First-principles data

With HSE, we obtain for an oxygen–zirconium divacancy in HfZrO4 (Pc, monoclinic) (on the O site with 1 Hf + 2 Zr neighbours at a mean 2.11 Å, net spin 0 μB at charge 0 and 1 μB at charge -1) (remark: one charge is never the lowest (negative U); the host also self-traps holes; such energies were too low in their lab check) a vertical photoionization energy for hole emission from charge state 0 of 5.49 eV.
With DD-r2SCAN, we obtain for Ru on Ti's site in rutile TiO2 (P42/mnm) (net spin 1 μB at charge +3 and 2 μB at charge +2) (remark: depends on the cell's size; the host also self-traps holes; such values missed their lab check) a vertical photoionization energy for hole emission from charge state +3 of 1.19 eV.
Calculations on a native Si interstitial in diamond cubic Si (Fd-3m, cubic) (net spin 0 μB at charge 0 and 1 μB at charge -1) with DD-r2SCAN (remark: such values missed their lab check) yield an E_opt (vertical), electron photoionization to the conduction band from charge -1 of 0.17 eV, a vertical emission energy for recombination of a valence band hole with the defect in charge state -1 of 0.98 eV and a vertical photoionization energy for hole emission from charge state 0 of 1.10 eV.
With r²SCAN, we obtain for a defect pair of Mg replacing Zn and N replacing O in monoclinic InGaZnO4 (P2/m, monoclinic) (with its cations ordered, on the O site with 2 Ga + 2 Zn neighbours at a mean 2.03 Å, net spin 1 μB at charge 0 and 0 μB at charge -1) (remark: the pair isn't bound at some charges; such energies were too low in their lab check) an E_opt (vertical), electron photoionization to the conduction band from charge -1 of 1.55 eV and a vertical emission energy for recombination of a valence band hole with the defect in charge state -1 of 0.25 eV.
Calculations on Sb on Y's site in cubic Y2O3 (Ia-3) (on the Y site with 6 O neighbours at a mean 2.28 Å, net spin 0 μB at charge 0 and 1 μB at charge -1, in a metastable form at charge 0) with HSE (remark: one charge is never the lowest (negative U); such energies were too low in their lab check) yield an E_opt (vertical), electron photoionization to the conduction band from charge -1 of 2.96 eV.
Calculations on P on Si's site next to a vacancy of Si in 4H-SiC (P63mc) (on the hexagonal site of Si and the quasi-cubic site of Si, net spin 1 μB at charge -2 and 0 μB at charge -3) with HSE (remark: such energies were too low in their lab check) yield an E_opt (vertical), electron photoionization to the conduction band from charge -3 of 0.78 eV, a vertical emission energy for recombination of a valence band hole with the defect in charge state -3 of 2.36 eV and a vertical photoionization energy for hole emission from charge state -2 of 3.13 eV.
Calculations on Sb replacing Zn in wurtzite ZnO (P6_3mc, hexagonal) (net spin 0 μB at charge +3 and 1 μB at charge +2, in a metastable form at charge +2) with HSE (remark: one charge is never the lowest (negative U); such energies were too low in their lab check) yield an E_opt (vertical), electron photoionization to the conduction band from charge +2 of 1.74 eV and a vertical emission energy for recombination of a valence band hole with the defect in charge state +2 of 0.81 eV.
Calculations on a defect pair of N replacing O and a H interstitial in beta-Ga2O3 (on the O site with 3 Ga neighbours at a mean 1.91 Å, net spin 1 μB at charge +3 and 0 μB at charge +2, in a metastable form at charge +2) with r²SCAN (remark: the pair isn't bound at some charges; the host also self-traps holes; such energies were too low in their lab check) yield a vertical photoionization energy for hole emission from charge state +3 of 2.40 eV.
With HISS, we obtain for Mg replacing Hf in orthorhombic HfO2 (Pca2_1, orthorhombic) (net spin 0 μB at charge 0 and 1 μB at charge -1) (remark: one charge is never the lowest (negative U); such values missed their lab check) a vertical photoionization energy for hole emission from charge state 0 of 6.94 eV.
Calculations on C replacing O in baddeleyite (ZrO2) (on the O site with 3 Zr neighbours at a mean 2.09 Å, net spin 1 μB at charge +5 and 0 μB at charge +4, in a metastable form at charge +5) with HISS (remark: it has rearranged away from the named sites; one charge is never the lowest (negative U); the host also self-traps holes; such values missed their lab check) yield a vertical photoionization energy for hole emission from charge state +5 of 3.83 eV.
With r²SCAN, we obtain for a defect pair of Zn replacing Ga and an As vacancy in zinc-blende GaAs (net spin 0 μB at charge 0 and 1 μB at charge -1, in a metastable form at charge 0) (remark: one charge is never the lowest (negative U); such energies were too low in their lab check) an E_opt (vertical), electron photoionization to the conduction band from charge -1 of 0.49 eV and a vertical emission energy for recombination of a valence band hole with the defect in charge state -1 of 0.47 eV.
With r²SCAN, we obtain for a Cu interstitial in sapphire (Al2O3) (net spin 0 μB at charge +1 and 1 μB at charge 0) (remark: one charge is never the lowest (negative U); such energies were too low in their lab check) an E_opt (vertical), electron photoionization to the conduction band from charge 0 of 2.28 eV and a vertical emission energy for recombination of a valence band hole with the defect in charge state 0 of 4.87 eV.
Calculations on a defect pair of a H interstitial and a H interstitial in β-Si3N4 (net spin 1 μB at charge -1 and 0 μB at charge -2, in a metastable form at charge -2) with HSE (remark: one charge is never the lowest (negative U); the pair isn't bound at some charges; such energies were too low in their lab check) yield an E_opt (vertical), electron photoionization to the conduction band from charge -2 of 2.43 eV and a vertical emission energy for recombination of a valence band hole with the defect in charge state -2 of 3.34 eV.
Calculations on Tc replacing Sn in rutile SnO2 (net spin 2 μB at charge +1 and 3 μB at charge 0) with r²SCAN (remark: such energies were too low in their lab check) yield an E_opt (vertical), electron photoionization to the conduction band from charge 0 of 1.53 eV, a vertical emission energy for recombination of a valence band hole with the defect in charge state 0 of 0.25 eV and a vertical photoionization energy for hole emission from charge state +1 of 1.73 eV.
Calculations on a defect pair of N replacing O and a H interstitial in bixbyite In2O3 (Ia-3, cubic) (net spin 1 μB at charge +3 and 0 μB at charge +2, in a metastable form at charge +3) with DD-r2SCAN (remark: it has rearranged away from the named sites; one charge is never the lowest (negative U); the pair isn't bound at some charges; the host also self-traps holes; such values missed their lab check) yield a vertical photoionization energy for hole emission from charge state +3 of 2.53 eV.